First-principles data

orthorhombic NbTiSi2 (#65) by LDA => N(E) within ~0.2 eV of E_F 0.539 states/eV per atom